First-principles data

With DFT (LDA), we obtain for a sheet of PdZrMoSe6 (space group Cm) (2 layers) a density of states within about 0.2 eV of the Fermi energy of 0.291 states/eV per atom.
Calculations on a thin film exposing the (110) face of HfZr$_2$Ag (about 9 Å thick, with Nb for the outermost Zr) with DFT-HSE06 yield a density of states within about 0.2 eV of the Fermi energy of 0.904 states/eV per atom.
Calculations on the (100) surface of MgIrP (space group Pnma) (12.7 Å film) with DFT-HSE06 (remark: doubtful) yield a density of states within about 0.2 eV of the Fermi energy of 0.297 states/eV per atom.
Calculations on the (010) surface of Y6GeTe3Se2 (space group C2/m) (18.6 Å film) with r²SCAN+SOC yield a density of states within about 0.2 eV of the Fermi energy of 0.494 states/eV per atom.
Calculations on the (100) surface of Ag3Te (space group I4/mmm) (6.4 Å film) with DFT-r2SCAN yield a density of states within about 0.2 eV of the Fermi energy of 0.184 states/eV per atom.
With DFT-PBEsol, we obtain for the (100) surface of Zr$_2$PtSi$_2$ (space group P4/mbm) (12.7 Å film) a density of states within about 0.2 eV of the Fermi energy of 0.537 states/eV per atom.
Calculations on SrLaGa$_2$ (space group P2$_1$/m) with DFT-PBEsol yield a density of states within about 0.2 eV of the Fermi energy of 0.710 states/eV per atom, a G$_{VRH}$ of 21.24 GPa, a polycrystalline Young's modulus (Hill) of 53.85 GPa, a Poisson's ratio from the Hill-averaged bulk and shear moduli of 0.268, a longitudinal acoustic velocity (polycrystalline average) of 3.536 km s⁻¹ and a transverse wave speed c$_T$ in a polycrystalline solid of 1.992 km s⁻¹.
With DFT-r2SCAN, we obtain for the (11$\bar{2}$0) surface of Cr$_2$RhN (space group R3m) (6.7 Å film) a density of states within about 0.2 eV of the Fermi energy of 0.784 states/eV per atom and a DOS spin polarization near E$_F$ of 42.25 %.
With DFT-r2SCAN, we obtain for the (11$\bar{2}$0) surface of Ba$_6$NiCu (space group P$\bar{3}$1c) (7.6 Å film) a density of states within about 0.2 eV of the Fermi energy of 1.007 states/eV per atom.
With rVV10, we obtain for a 2D slab of TaSn$_3$S$_4$Se$_4$ (space group Pm) (1 layer) (remark: doubtful) a density of states within about 0.2 eV of the Fermi energy of 0.258 states/eV per atom.
With DFT-r2SCAN, we obtain for the (100) surface of iridium monoboride (space group P4/nmm) (17.1 Å film) a density of states within about 0.2 eV of the Fermi energy of 0.334 states/eV per atom.
With MVS, we obtain for PtPd$_3$P (space group C2/m) a density of states within about 0.2 eV of the Fermi energy of 0.402 states/eV per atom.